Calculated properties

| crystal | space group | case | method | cell volume per atom [A^3/atom] |
|---|---|---|---|---|
| BaPbTiSnO6 | No. 216 | - | PET-OMAD-S (machine-learned potential) | 13.0 |
| HfPbO4 | No. 115 | - | PET-OMat-S (machine-learned potential) | 12.4 |
| Cu2Al3 | P-3m1 | -1.6% biaxial strain in the (0001) plane | LDA | 13.8 |
| K2RbBiI6 | Fm-3m | - | PBEsol | 52.5 |